First-principles data

| crystal | space group | system | functional | result |
|---|---|---|---|---|
| Na3Tl3IrO8 | R-3m | - | DFT (r2SCAN) | plasma frequency ωp 1.39 eV; vF,rms 2.02 ×10⁵ m/s; ρλ 53.2 ×10⁻¹⁶ Ω m²; ħω_p,min 0.19 eV; plasma frequency along the direction where it is highest 1.69 eV; resistivity scaling figure of merit ρλ for the best axis 35.7 ×10⁻¹⁶ Ω m² |
| AcP3O9 | #20 | - | DFT (r2SCAN) | E_hull 0.0 meV/atom; E_coh 5.76 eV/atom; ρ_calc 3.99 g/cm^3; SOC-corrected formation energy -2.744 eV/atom |
| Hf4InC3 | #194 | - | DFT (r2SCAN) | real permittivity ε′ at 633 nm 3.9; optical dielectric constant (imaginary part, 633 nm) 22 |
| Cs3Mg2HgCl9 | #164 | - | r²SCAN+rVV10 | computed lowest direct bandgap including spin-orbit interaction 2.64 eV |
| C7H7NO6Zn | #15 | - | r²SCAN+rVV10 shifted to the HSE06 gap | n(0) 1.72; optical permittivity ε_opt 2.97; index of refraction at 589 nm 1.75; long-wavelength Δn 0.317; birefringence Δn at 589 nm 0.343; Abbe number 33 |
| Y6In2CO | #225 | - | DFT (r2SCAN) | atomic volume 22.7 A^3/atom |
| CaLaFeCrO6 | #7 | - | hybrid DFT (HSE06) | highest Fe on-site moment magnitude within atom-centered spheres 3.98 Bohr magnetons; highest Cr on-site moment magnitude within atom-centered spheres 1.67 Bohr magnetons |
| Y2Ru4Ge3P | #99 | Ru-99 Mossbauer data | DFT (r2SCAN) | ⟨δ⟩ relative to Ru metal -0.45 mm/s |
| VNiPt | Pmmm | - | DFT (r2SCAN) | interband imaginary permittivity ε″ at 3 eV 25; interband imaginary permittivity ε″ at 5 eV 7.6 |
| La2Pt2Ag | #127 | - | DFT (r2SCAN) | small-sphere absorption in water over the 400–700 nm range 18 μm²/μm³; small-sphere absorption in water over the 700–1350 nm range 6.4 μm²/μm³ |
| SrAu3 | #47 | - | DFT (r2SCAN) | DOS at EF with SOC 0.25 per eV per atom |
| ordered Mg0.5Cd0.5S | #115 | - | DFT (r2SCAN) | energy separation between the two highest valence bands 0.00 eV |